Relaxed structures from a DFT study of interstitial H near the interface of HfO2 on GaN(0001)

They can include metastable forms and reference structures, such as a clean host or a free molecule. Learned potentials proposed many of the starting structures, and made any amorphous part.

A periodic cell (Ga75H5Hf36N75O73, charge -1), relaxed in r2SCAN:
264
Lattice="11.4785 0 0 -0.4415 11.47 0 0.3635 -0.1144 23.3649" pbc="T T T"
N 10.197 7.801 0.001
N 8.81 2.385 0.1
N 5.772 3.223 0.108
N 1.805 6.965 0.096
N 6.692 0.291 0.223
N 0.49 1.498 0.239
N 4.904 6.333 0.245
N 6.963 8.574 0.211
N 0.967 10.165 0.168
N 2.678 3.843 0.283
N 10.981 4.654 0.297
N 7.98 5.548 0.281
N 4.109 9.267 0.294
N 9.297 10.827 0.382
N 3.634 0.859 0.47
Ga 0.533 8.345 0.648
Ga 8.776 8.994 0.709
Ga 10.585 2.781 0.793
Ga 7.553 3.695 0.768
Ga 4.455 4.497 0.788
Ga 1.365 5.21 0.814
Ga 9.779 6.07 0.824
Ga 2.723 10.496 0.82
Ga 8.437 0.684 0.918
Ga 5.362 1.499 0.939
Ga 2.205 2.088 0.948
Ga 6.631 6.815 0.935
Ga 3.482 7.488 0.918
Ga 5.817 9.984 0.893
Ga -0.359 11.252 0.987
N 0.489 8.308 2.709
N 8.87 9.056 2.736
N 10.639 2.923 2.779
N 7.569 3.74 2.768
N 4.464 4.497 2.782
N 1.367 5.243 2.791
N 9.766 6.037 2.777
N 2.711 10.585 2.826
N 8.453 0.668 2.861
N 5.361 1.461 2.879
N 2.24 2.173 2.883
N 6.673 6.788 2.866
N 3.554 7.54 2.854
N 5.807 9.885 2.852
N 11.082 11.336 2.909
Ga 3.588 0.898 3.439
Ga 8.881 2.463 3.433
Ga 5.804 3.256 3.424
Ga 2.701 3.98 3.41
Ga 11.077 4.725 3.376
Ga 8.011 5.515 3.427
Ga 4.894 6.271 3.43
Ga 1.773 7.037 3.413
Ga 10.215 7.825 3.383
Ga 7.127 8.587 3.428
Ga 4.038 9.334 3.425
Ga 0.956 10.057 3.427
Ga 9.307 10.821 3.442
Ga 6.686 0.184 3.473
Ga 0.468 1.67 3.463
N 6.699 0.177 5.416
N 3.601 0.934 5.395
N 0.487 1.707 5.415
N 8.898 2.474 5.399
N 5.814 3.252 5.384
N 2.71 4.008 5.381
N 11.087 4.761 5.364
N 8.016 5.535 5.389
N 4.915 6.299 5.391
N 1.806 7.058 5.381
N 10.213 7.828 5.363
N 7.136 8.59 5.394
N 4.046 9.343 5.39
N 0.946 10.1 5.398
N 9.326 10.863 5.399
Ga 8.466 0.684 6.019
Ga 5.373 1.458 5.984
Ga 2.27 2.214 5.978
Ga 10.658 2.994 6.03
Ga 7.58 3.755 6.007
Ga 4.482 4.518 5.992
Ga 1.372 5.276 5.991
Ga 9.781 6.051 6.003
Ga 6.683 6.812 6.006
Ga 3.58 7.567 5.995
Ga 0.488 8.326 6.017
Ga 8.895 9.091 6.03
Ga 5.808 9.859 6.01
Ga 2.719 10.615 5.993
Ga 11.093 11.382 6.001
N 5.403 1.46 7.928
N 2.289 2.231 7.931
N 4.506 4.529 7.946
N 2.727 10.639 7.945
N 8.483 0.697 7.976
N 10.68 3.019 8.01
N 7.601 3.769 7.961
N 1.383 5.3 7.966
N 9.779 6.076 7.979
N 6.686 6.832 7.975
N 3.584 7.585 7.961
N 0.488 8.345 7.979
N 8.904 9.123 7.99
N 5.815 9.874 7.964
N 11.102 11.418 7.962
Ga 3.636 0.964 8.522
Ga 5.833 3.237 8.541
Ga 2.732 4.018 8.518
Ga 0.953 10.143 8.546
Ga 6.715 0.183 8.58
Ga 0.54 1.72 8.581
Ga 8.904 2.478 8.586
Ga 11.1 4.824 8.62
Ga 8.012 5.559 8.591
Ga 4.912 6.321 8.581
Ga 1.823 7.088 8.592
Ga 10.203 7.855 8.647
Ga 7.141 8.621 8.614
Ga 4.05 9.368 8.575
Ga 9.357 10.899 8.638
N 3.68 0.987 10.448
N 6.749 0.18 10.528
N 5.863 3.23 10.478
N 2.769 4.032 10.453
N 4.046 9.389 10.531
N 0.964 10.17 10.477
N 0.583 1.751 10.56
N 8.918 2.486 10.556
N 11.108 4.867 10.63
N 7.993 5.573 10.552
N 4.886 6.337 10.551
N 1.806 7.108 10.575
N 10.194 7.888 10.617
N 7.142 8.65 10.562
N 9.384 10.928 10.608
Ga 10.698 3.036 11.049
Ga 5.434 1.459 11.149
Ga 2.401 2.255 11.077
Ga 7.59 3.771 11.108
Ga 4.539 4.502 11.061
Ga 1.469 5.275 11.105
Ga 6.672 6.883 11.124
Ga 0.486 8.437 11.121
Ga 2.73 10.697 11.057
Ga 11.603 -0.051 11.193
Ga 8.478 0.696 11.195
Ga 3.57 7.637 11.178
Ga 5.795 9.907 11.188
Ga 9.714 6.128 11.282
Ga 8.878 9.161 11.341
O 2.557 11.004 12.838
O 5.512 1.169 12.949
O 2.576 2.403 12.944
O 10.689 2.917 12.897
O 4.819 4.167 12.875
O 2.02 5.29 12.918
H 8.766 9.315 12.897
O 0.392 0.013 13.044
O 7.665 3.77 13.006
O 6.395 6.939 12.958
O 0.628 8.626 12.997
O 8.384 0.76 13.125
O 9.251 6.346 13.064
O 3.362 7.895 13.061
O 5.702 9.86 13.053
Hf 0.738 1.853 13.84
Hf 1.532 7.06 13.909
Hf 8.987 2.56 14.035
Hf 6.374 5.114 13.998
Hf 4.022 0.747 14.142
Hf 3.318 4.3 14.232
Hf 5.097 8.017 14.177
Hf 1.264 10.204 14.335
Hf 6.829 11.009 14.411
O 4.625 6.007 14.504
O 11.396 6.095 14.73
O 2.001 0.788 15.046
Hf 9.367 6.297 14.963
O 10.562 1.645 15.084
O 1.479 3.372 15.066
O 6.704 9.042 15.073
O 3.199 10.374 15.104
O 4.041 2.524 15.27
O 9.472 4.241 15.279
O 2.387 5.872 15.417
O 7.373 6.31 15.447
O 5.741 0.325 15.491
O 1.424 8.322 15.499
O 7.946 2.067 15.709
O 6.09 4.114 15.684
O 11.278 10.293 15.718
O 8.346 10.812 15.892
O 4.293 8.257 16.086
Hf 0.688 4.853 16.197
O 9.626 8.018 16.206
Hf 10.551 0.283 16.604
Hf 5.95 2.205 16.658
Hf 2.545 2.124 16.835
Hf 7.718 8.972 16.797
Hf 4.087 10.235 16.94
Hf 2.935 7.105 17.018
Hf 9.042 3.299 17.133
Hf 11.359 8.668 17.099
O 0.675 1.476 17.25
O 4.519 5.802 17.222
O 2.261 4.196 17.337
Hf 6.583 5.447 17.323
O 3.593 0.492 17.428
O 0.55 6.559 17.397
O 6.012 9.907 17.448
O 11.037 3.976 17.589
O 8.909 5.394 17.668
O 4.399 2.884 17.802
O 7.198 3.488 17.782
O 2.367 9.056 17.778
O 9.755 1.621 18.008
O 7.182 7.369 18.015
O 10.579 10.372 18.087
O 6.137 0.977 18.257
O 8.103 9.763 18.712
Hf 3.753 4.592 18.776
Hf 10.468 5.834 18.867
O 2.287 2.124 19.022
Hf 0.247 2.457 19.024
O 2.945 6.779 19.034
O 10.693 7.961 18.951
O 5.798 5.137 19.203
O 4.287 10.404 19.17
Hf 6.329 10.836 19.338
Hf 4.088 1.095 19.518
Hf 2.744 9.195 19.786
O 10.414 3.953 19.908
Hf 7.764 7.804 19.938
Hf 9.62 10.695 19.882
O 2.03 4.576 19.965
O 11.251 0.878 20.142
O 2.032 10.996 20.131
O 4.551 3.125 20.311
O 9.264 6.505 20.394
O 8.399 0.285 20.505
O 6.305 9.132 20.62
O 5.802 0.673 20.819
O 0.224 6.161 20.832
O 1.318 8.31 20.866
O 7.443 3.305 21.016
O 8.998 9.032 20.971
Hf 5.994 4.623 21.081
Hf 2.346 6.468 21.097
O 3.827 8.03 21.101
O 6.704 6.574 21.198
Hf 10.788 8.064 21.177
O 11.077 10.185 21.244
O 0.909 2.682 21.272
O 4 5.247 21.368
Hf 1.252 0.421 21.525
O 3.113 1.385 21.473
Hf 2.889 3.4 21.512
Hf 11.398 4.353 21.594
Hf 7.353 1.483 21.75
H 1.681 4.879 22.118
Hf 5.528 8.031 22.124
H 8.323 5.554 22.63
H 9.742 10.749 22.732
H 3.983 0.822 22.811

A periodic cell (Ga75H5Hf36N75O73, charge +1), relaxed in HSE06:
264
Lattice="11.4785 0 0 -0.4415 11.47 0 0.3635 -0.1144 23.3649" pbc="T T T"
N 6.726 0.492 0.067
N 8.948 2.726 0.093
N 5.767 3.498 0.11
N 10.274 7.945 0.074
N 1.005 10.346 0.088
N 0.63 1.79 0.152
N 2.599 4.091 0.213
N 4.882 6.488 0.192
N 7.027 8.707 0.2
N 4.178 9.431 0.208
N 3.669 1.084 0.329
N 11.073 4.896 0.344
N 8.024 5.716 0.286
N 1.885 7.129 0.265
N 9.359 11.044 0.279
Ga 0.56 8.519 0.716
Ga 8.852 9.175 0.691
Ga 8.491 0.945 0.77
Ga 10.729 3.014 0.811
Ga 7.533 3.883 0.817
Ga 4.397 4.674 0.798
Ga 5.858 10.144 0.842
Ga 2.814 10.693 0.752
Ga 0.141 0.069 0.922
Ga 5.402 1.726 0.85
Ga 9.806 6.25 0.879
Ga 2.293 2.315 0.964
Ga 1.397 5.389 0.992
Ga 6.652 6.943 0.975
Ga 3.588 7.734 0.974
N 8.485 0.847 2.731
N 0.525 8.478 2.72
N 8.905 9.22 2.7
N 2.748 10.748 2.744
N 0.087 0.048 2.828
N 5.394 1.616 2.786
N 10.693 3.101 2.777
N 7.587 3.894 2.774
N 4.465 4.658 2.778
N 9.788 6.184 2.809
N 5.845 10.051 2.792
N 2.294 2.337 2.877
N 1.391 5.407 2.894
N 6.685 6.935 2.87
N 3.602 7.712 2.881
Ga 6.731 0.349 3.419
Ga 3.634 1.047 3.422
Ga 8.92 2.612 3.412
Ga 5.813 3.401 3.418
Ga 10.238 7.984 3.4
Ga 7.157 8.748 3.413
Ga 4.079 9.512 3.428
Ga 0.99 10.234 3.411
Ga 9.335 10.996 3.385
Ga 0.514 1.834 3.467
Ga 2.732 4.129 3.477
Ga 11.093 4.884 3.457
Ga 8.03 5.664 3.459
Ga 4.912 6.418 3.472
Ga 1.817 7.215 3.459
N 9.342 10.985 5.344
N 6.72 0.296 5.36
N 3.62 1.043 5.366
N 0.507 1.821 5.402
N 8.917 2.583 5.37
N 5.821 3.36 5.364
N 2.725 4.118 5.413
N 11.099 4.874 5.404
N 8.024 5.649 5.399
N 4.928 6.413 5.406
N 1.826 7.18 5.405
N 10.226 7.946 5.363
N 7.148 8.708 5.367
N 4.063 9.47 5.376
N 0.963 10.224 5.368
Ga 11.545 0.024 5.995
Ga 8.479 0.791 6.006
Ga 5.39 1.56 5.978
Ga 2.288 2.314 5.995
Ga 10.67 3.094 6.048
Ga 7.591 3.855 6.005
Ga 4.499 4.626 6.016
Ga 1.388 5.39 6.03
Ga 9.789 6.165 6.029
Ga 6.697 6.932 6.025
Ga 3.6 7.69 6.02
Ga 0.501 8.448 6.028
Ga 8.904 9.212 6.024
Ga 5.828 9.979 6.005
Ga 2.732 10.729 6.002
N 11.541 0.017 7.947
N 5.396 1.524 7.913
N 2.285 2.296 7.934
N 4.503 4.604 7.949
N 2.723 10.706 7.945
N 8.476 0.756 7.959
N 10.677 3.077 8.016
N 7.598 3.829 7.952
N 1.386 5.364 7.99
N 9.782 6.137 7.986
N 6.688 6.91 7.98
N 3.589 7.66 7.974
N 0.489 8.417 7.98
N 8.897 9.192 7.98
N 5.815 9.943 7.952
Ga 3.628 1.028 8.531
Ga 5.82 3.303 8.534
Ga 2.738 4.076 8.541
Ga 6.704 0.244 8.584
Ga 0.538 1.779 8.599
Ga 8.898 2.531 8.588
Ga 11.097 4.877 8.644
Ga 8.008 5.624 8.591
Ga 4.917 6.388 8.602
Ga 1.825 7.154 8.605
Ga 10.198 7.916 8.648
Ga 7.134 8.694 8.645
Ga 4.056 9.441 8.597
Ga 0.945 10.213 8.558
Ga 9.358 10.961 8.637
N 6.706 0.206 10.527
N 3.647 1.015 10.45
N 5.822 3.267 10.455
N 2.77 4.042 10.473
N 7.978 5.593 10.536
N 0.936 10.2 10.488
N 0.566 1.771 10.577
N 8.893 2.487 10.559
N 4.882 6.367 10.564
N 1.799 7.123 10.584
N 10.185 7.891 10.605
N 7.116 8.684 10.599
N 4.035 9.425 10.551
N 9.377 10.945 10.601
N 11.102 4.864 10.653
Ga 5.402 1.502 11.136
Ga 2.377 2.273 11.111
Ga 10.671 3.035 11.072
Ga 7.553 3.79 11.057
Ga 4.53 4.538 11.107
Ga 1.47 5.281 11.109
Ga 0.47 8.451 11.108
Ga 2.707 10.724 11.056
Ga 11.58 -0.025 11.235
Ga 8.441 0.672 11.173
Ga 6.671 6.896 11.151
Ga 3.563 7.663 11.182
Ga 9.699 6.13 11.293
Ga 8.88 9.17 11.343
Ga 5.772 9.948 11.275
O 2.487 10.998 12.842
O 5.374 1.258 12.931
O 10.581 2.761 12.923
O 7.508 3.641 12.925
O 4.799 4.196 12.93
O 2.057 5.23 12.921
H 8.858 9.262 12.9
O 2.506 2.352 13.004
O 6.397 6.84 12.993
O 0.629 8.587 12.982
O 0.33 0.022 13.114
O 8.295 0.574 13.108
O 9.236 6.221 13.063
O 3.379 7.827 13.069
O 5.642 9.901 13.139
Hf 0.682 1.867 13.935
Hf 8.808 2.428 13.903
Hf 1.514 6.988 13.873
Hf 3.95 0.757 14.115
Hf 6.419 5.049 14.092
Hf 5.118 7.978 14.171
Hf 3.323 4.283 14.299
Hf 1.232 10.14 14.31
O 4.689 5.982 14.617
Hf 6.897 10.996 14.63
O 11.412 5.927 14.654
Hf 9.403 6.145 14.994
O 6.819 8.929 14.958
O 1.462 3.345 15.129
O 8.941 4.049 15.06
O 3.097 10.379 15.117
O 1.894 0.774 15.15
O 10.466 1.768 15.345
O 4.011 2.453 15.401
O 2.389 5.832 15.393
O 5.583 0.32 15.523
O 1.438 8.228 15.451
O 7.758 1.676 15.563
O 7.407 6.259 15.6
O 5.993 4.03 15.787
O -0.116 10.133 15.802
O 8.559 10.643 15.88
O 4.273 8.286 16.1
O 9.687 7.884 16.225
Hf 0.662 4.854 16.275
Hf 10.698 0.123 16.659
Hf 6.003 2.147 16.688
Hf 7.811 8.729 16.652
O 9.941 5.236 16.823
Hf 4.189 10.284 16.81
Hf 2.531 2.071 16.881
Hf 9.297 3.065 16.916
Hf 2.959 7.01 16.985
Hf 0.026 8.518 17.142
O 6.244 10.106 17.091
O 2.394 4.153 17.262
O 4.547 5.724 17.327
Hf 6.566 5.389 17.425
O 0.763 6.502 17.417
O 0.868 1.217 17.625
O 7.472 3.394 17.604
O 11.29 3.585 17.61
O 3.524 0.366 17.656
O 6.808 7.435 17.92
O 2.06 8.792 17.852
O 9.785 1.367 18.011
O 4.251 2.645 18.165
O 10.638 10.136 18.169
O 6.105 0.85 18.354
O 8.198 9.458 18.644
Hf 3.649 4.567 18.838
Hf 10.315 5.553 18.779
O 8.362 5.768 18.799
O 4.433 9.734 18.806
O 2.975 6.579 19.088
O 10.622 7.531 19.101
Hf 6.386 10.466 19.11
Hf 11.494 2.28 19.209
O 5.737 4.7 19.244
O 1.858 3.237 19.546
O 9.886 3.63 19.529
Hf 4.302 0.935 19.588
Hf 7.814 7.506 19.748
Hf 2.876 8.767 19.691
Hf 9.659 10.395 19.907
O 11.396 0.537 20.315
O 2.423 10.62 20.302
O 8.35 0.064 20.385
O 6.441 8.874 20.452
O 5.7 -0.099 20.708
O 5.414 2.349 20.772
O 1.444 7.861 20.948
O 9.082 8.619 20.918
O 3.814 4.635 21.012
O 2.795 1.459 21.131
Hf 5.976 4.282 21.15
O 9.995 5.803 21.06
O 4.049 7.858 21.118
O 11.202 9.764 21.135
O 7.777 3.237 21.19
O 6.801 6.377 21.198
Hf 10.902 7.724 21.235
O 11.43 2.896 21.335
Hf 7.037 1.199 21.425
O 1.212 5.206 21.374
Hf 9.689 3.841 21.517
Hf 1.039 11.297 21.501
Hf 1.942 3.293 21.597
Hf 2.714 6.399 21.629
Hf 5.775 8.03 22.106
H 9.791 10.958 22.631
H 3.966 1.081 22.682
H 0.211 4.977 22.726
H 8.264 5.839 22.664

A periodic cell (Ga75H5Hf36N75O73, net moment 1 μB), relaxed in HSE06:
264
Lattice="11.4785 0 0 -0.4415 11.47 0 0.3635 -0.1144 23.3649" pbc="T T T"
N 6.728 0.426 0.087
N 8.992 2.637 0.055
N 5.818 3.362 0.091
N 1.863 7.058 0.141
N 10.251 7.9 0.097
N 1 10.267 0.103
N 0.583 1.598 0.188
N 2.639 3.937 0.191
N 4.924 6.389 0.156
N 7.006 8.639 0.21
N 4.187 9.357 0.224
N 11.082 4.806 0.294
N 8.04 5.644 0.271
N 9.342 10.944 0.321
N 3.694 0.969 0.392
Ga 4.425 4.561 0.735
Ga 0.581 8.433 0.698
Ga 8.812 9.104 0.729
Ga 8.494 0.866 0.761
Ga 10.765 2.902 0.792
Ga 7.569 3.797 0.785
Ga 5.855 10.081 0.846
Ga 2.813 10.595 0.768
Ga 5.411 1.629 0.896
Ga 2.276 2.192 0.915
Ga 1.457 5.309 0.855
Ga 9.824 6.176 0.854
Ga 3.57 7.621 0.886
Ga 6.645 6.872 0.957
Ga -0.326 11.395 0.992
N 8.491 0.783 2.737
N 4.48 4.58 2.741
N 0.531 8.402 2.71
N 8.899 9.149 2.727
N 5.4 1.548 2.823
N 10.705 3.03 2.761
N 7.604 3.826 2.754
N 1.408 5.333 2.807
N 9.803 6.114 2.787
N 3.604 7.631 2.824
N 5.849 9.987 2.804
N 2.745 10.67 2.765
N 2.287 2.256 2.856
N 6.694 6.865 2.861
N -0.358 11.427 2.886
Ga 6.738 0.283 3.429
Ga 3.628 0.979 3.417
Ga 8.932 2.551 3.403
Ga 5.826 3.342 3.406
Ga 2.735 4.056 3.421
Ga 11.123 4.819 3.414
Ga 8.042 5.597 3.438
Ga 4.911 6.344 3.434
Ga 1.827 7.128 3.417
Ga 10.246 7.914 3.39
Ga 7.149 8.676 3.418
Ga 4.079 9.426 3.406
Ga 0.998 10.149 3.429
Ga 9.324 10.928 3.409
Ga 0.521 1.762 3.462
N 6.724 0.249 5.373
N 3.621 0.995 5.369
N 0.51 1.772 5.403
N 8.922 2.538 5.368
N 5.829 3.318 5.359
N 2.729 4.069 5.379
N 11.111 4.828 5.377
N 8.033 5.601 5.386
N 4.93 6.362 5.383
N 1.831 7.126 5.378
N 10.233 7.896 5.359
N 7.15 8.657 5.374
N 4.065 9.414 5.366
N 0.968 10.168 5.383
N 9.34 10.936 5.364
Ga 11.55 -0.024 5.996
Ga 8.482 0.75 6.013
Ga 5.392 1.519 5.972
Ga 2.292 2.274 5.984
Ga 10.677 3.054 6.036
Ga 7.596 3.812 5.999
Ga 4.497 4.58 5.998
Ga 1.398 5.341 6.01
Ga 9.799 6.115 6.014
Ga 6.697 6.879 6.011
Ga 3.602 7.638 6.004
Ga 0.509 8.392 6.023
Ga 8.908 9.16 6.024
Ga 5.826 9.93 6
Ga 2.739 10.68 5.999
N 11.546 -0.009 7.95
N 5.397 1.503 7.912
N 2.288 2.276 7.93
N 4.501 4.579 7.941
N 5.815 9.92 7.95
N 2.727 10.682 7.946
N 8.48 0.734 7.966
N 10.681 3.056 8.009
N 7.598 3.807 7.95
N 1.39 5.34 7.979
N 9.788 6.111 7.978
N 6.689 6.881 7.973
N 3.591 7.633 7.965
N 0.495 8.39 7.98
N 8.905 9.164 7.982
Ga 3.629 1.008 8.532
Ga 5.819 3.283 8.536
Ga 2.737 4.055 8.546
Ga 6.703 0.225 8.58
Ga 0.541 1.758 8.594
Ga 8.902 2.513 8.585
Ga 11.105 4.855 8.643
Ga 8.015 5.602 8.587
Ga 4.916 6.362 8.596
Ga 1.829 7.128 8.606
Ga 10.206 7.889 8.649
Ga 7.137 8.669 8.631
Ga 4.055 9.416 8.592
Ga 0.949 10.189 8.563
Ga 9.364 10.937 8.638
N 6.707 0.209 10.524
N 3.647 1.015 10.454
N 5.82 3.265 10.462
N 2.764 4.043 10.484
N 7.985 5.593 10.538
N 4.035 9.422 10.546
N 0.939 10.2 10.497
N 0.567 1.77 10.568
N 8.894 2.491 10.554
N 4.881 6.361 10.561
N 1.801 7.123 10.588
N 10.192 7.885 10.608
N 7.12 8.683 10.584
N 9.382 10.943 10.602
N 11.107 4.862 10.654
Ga 5.401 1.498 11.148
Ga 2.372 2.271 11.121
Ga 10.674 3.033 11.073
Ga 7.553 3.791 11.061
Ga 4.526 4.534 11.118
Ga 1.471 5.287 11.136
Ga 6.67 6.9 11.138
Ga 0.473 8.453 11.124
Ga 2.711 10.724 11.071
Ga 11.584 -0.016 11.249
Ga 8.446 0.677 11.167
Ga 3.566 7.663 11.188
Ga 9.705 6.127 11.307
Ga 8.882 9.167 11.338
Ga 5.777 9.947 11.257
O 5.366 1.281 12.947
O 10.583 2.79 12.92
O 7.513 3.688 12.932
O 4.779 4.228 12.946
H 8.854 9.257 12.893
O 2.494 11.033 12.852
O 2.495 2.383 13.013
O 2.05 5.281 12.954
O 6.401 6.898 12.978
O 0.632 8.626 13.001
O 0.331 0.079 13.12
O 8.3 0.618 13.089
O 9.264 6.234 13.083
O 3.379 7.878 13.07
O 5.645 9.93 13.116
Hf 8.808 2.471 13.919
Hf 1.526 7.045 13.906
Hf 0.682 1.938 13.976
Hf 3.912 0.84 14.14
Hf 6.412 5.103 14.078
Hf 5.135 8.048 14.161
Hf 1.229 10.213 14.325
Hf 3.331 4.352 14.352
O 4.682 6.054 14.6
Hf 6.872 11.089 14.608
O 11.429 6.008 14.713
Hf 9.411 6.173 15.022
O 6.803 9.011 14.972
O 1.867 0.814 15.145
O 8.99 4.084 15.078
O 3.084 10.469 15.147
O 1.452 3.436 15.16
O 10.453 1.818 15.357
O 3.957 2.532 15.433
O 5.567 0.405 15.52
O 7.748 1.712 15.527
O 2.398 5.916 15.457
O 1.463 8.291 15.492
O 7.412 6.279 15.553
O 5.987 4.094 15.761
O 11.317 10.155 15.788
O 8.531 10.723 15.847
O 4.293 8.41 16.09
O 9.665 7.936 16.233
Hf 0.681 4.947 16.344
Hf 10.687 0.17 16.654
Hf 5.971 2.229 16.708
Hf 7.821 8.87 16.653
Hf 4.203 10.425 16.833
Hf 9.333 3.121 16.94
O 9.952 5.248 16.883
Hf 2.51 2.174 17.01
Hf 2.988 7.195 16.979
O 6.232 10.179 17.131
Hf -0.012 8.601 17.158
O 2.383 4.27 17.35
O 4.572 5.842 17.287
Hf 6.596 5.45 17.407
O 0.816 1.172 17.531
O 0.656 6.596 17.542
O 7.487 3.451 17.581
O 11.372 3.574 17.598
O 3.532 0.499 17.657
O 6.903 7.483 17.87
O 1.987 8.907 17.89
O 9.797 1.397 18.041
O 4.403 2.849 18.078
O 10.603 10.189 18.196
O 6.033 0.894 18.333
O 8.162 9.584 18.671
Hf 3.685 4.756 18.819
O 4.388 9.791 18.804
Hf 10.355 5.616 18.854
O 8.38 5.764 18.883
O 3.155 6.851 19.04
Hf 11.571 2.235 19.163
O 5.79 4.872 19.223
O 10.265 7.612 19.179
Hf 6.321 10.561 19.169
O 2.228 2.435 19.291
O 9.972 3.627 19.538
Hf 4.208 1.193 19.595
Hf 7.888 7.602 19.681
Hf 2.844 8.93 19.723
Hf 9.602 10.511 19.946
O 1.799 4.934 20.059
O 2.309 10.745 20.33
O 8.281 0.162 20.42
O 11.313 0.647 20.409
O 6.38 8.883 20.415
O 5.623 0.04 20.722
O 5.458 2.501 20.686
O 1.242 7.792 20.776
O 3.999 4.721 21.044
O 8.982 8.79 21.014
Hf 6.093 4.428 21.101
O 10.232 5.771 21.116
O 7.856 3.318 21.203
O 6.902 6.447 21.186
O 3.929 7.917 21.217
O 11.161 9.872 21.185
O 0.228 3.076 21.267
Hf 2.559 6.394 21.318
Hf 10.768 7.867 21.297
O 2.924 1.484 21.431
Hf 2.222 3.412 21.42
Hf 6.975 1.303 21.479
Hf 9.816 3.812 21.518
Hf 1.438 -0.029 21.627
Hf 5.754 8.001 22.067
H 3.983 0.971 22.742
H 0.226 4.868 22.683
H 8.273 5.778 22.653
H 9.817 10.819 22.678
